- LiSr2B5O10 (space group P21/m): r2SCAN shifted to the HSE06 gap n (λ = 589 nm, E at 31° to c) 1.62, index of refraction along b at a wavelength of 589 nm 1.64, principal refractive index at 589 nm (44° from a) 1.66
- rhombohedral SbI3 (space group R-3): r2SCAN shifted to the HSE06 gap + SOC refractive index at 589 nm (E ⊥ c) 3.68, refractive index for 589 nm light polarised parallel to the c-axis 3.30 [measured: refractive index = 2.78 (at 671 nm, in the basal plane), refractive index = 2.36 (at 589 nm, along c, 298 K)]
- TlLa2IO8 (space group C2/m): r2SCAN shifted to the HSE06 gap index of refraction along b at a wavelength of 589 nm 1.91, n (λ = 589 nm, E at 8° to c) 2.07, refractive index at 589 nm nearly normal to the bc plane 2.13
- Rb6SnBr8 (space group R-3): r2SCAN+rVV10 shifted to the HSE06 gap refractive index at 589 nm (E ⊥ c) 1.82, refractive index for 589 nm light polarised parallel to the c-axis 1.81
- NaLiSnBr4 (space group Imma): r2SCAN+rVV10 shifted to the HSE06 gap refractive index along the a axis at 589 nm 2.08, index of refraction along b at a wavelength of 589 nm 2.09, refractive index for 589 nm light polarised parallel to the c-axis 2.10
- beta-vanadyl phosphate: r2SCAN shifted to the HSE06 gap refractive index along the a axis at 589 nm 2.12, index of refraction along b at a wavelength of 589 nm 2.13, refractive index for 589 nm light polarised parallel to the c-axis 2.13
- CsCuBr3 (cesium copper tribromide) (space group C2221): r2SCAN+rVV10 shifted to the HSE06 gap refractive index along the a axis at 589 nm 3.14, index of refraction along b at a wavelength of 589 nm 3.48, refractive index for 589 nm light polarised parallel to the c-axis 3.51
- Rb3LaAc2O6 (space group C2/m): r2SCAN shifted to the HSE06 gap index of refraction at 589 nm for light polarized perpendicular to the ab-plane 1.82, refractive index along the a axis at 589 nm 1.90, index of refraction along b at a wavelength of 589 nm 1.90
- Ba3Bi2 (space group R-3c): r2SCAN+rVV10 shifted to the HSE06 gap refractive index at 589 nm (E ⊥ c) 3.67, refractive index for 589 nm light polarised parallel to the c-axis 3.58
- AgHfVO5 (space group C2/c): r2SCAN shifted to the HSE06 gap refractive index at 589 nm nearly normal to the bc plane 2.10, index of refraction along b at a wavelength of 589 nm 2.16, n (λ = 589 nm, E at 5° to c) 2.19
- KBa2PaS5 (space group Immm): r2SCAN+rVV10 shifted to the HSE06 gap refractive index along the a axis at 589 nm 2.35, index of refraction along b at a wavelength of 589 nm 2.30, refractive index for 589 nm light polarised parallel to the c-axis 2.40
- Zn3Ta2O8 (space group C2/c): r2SCAN shifted to the HSE06 gap n (λ = 589 nm, E at 44° to c) 2.01, principal refractive index at 589 nm (18° from a) 2.03, index of refraction along b at a wavelength of 589 nm 2.04
- RaHgF4 (space group C2/c): r2SCAN shifted to the HSE06 gap refractive index at 589 nm approximately along c* 1.59, index of refraction along b at a wavelength of 589 nm 1.61, principal refractive index at 589 nm (6° from a) 1.64
- KBa2RhH8 (space group P-3m1): r2SCAN shifted to the HSE06 gap refractive index at 589 nm (E ⊥ c) 2.08, refractive index for 589 nm light polarised parallel to the c-axis 2.10
- Na3Y3MoO8 (space group C2/m): r2SCAN+U shifted to the HSE06 gap principal refractive index at 589 nm (11° from a) 1.84, n (λ = 589 nm, E at 46° to c) 1.99, index of refraction along b at a wavelength of 589 nm 2.03
- As5Te7I (space group Cm): r2SCAN+rVV10 shifted to the HSE06 gap index of refraction along b at a wavelength of 589 nm 5.30, refractive index at 589 nm approximately along c* 5.27, principal refractive index at 589 nm (6° from a) 5.20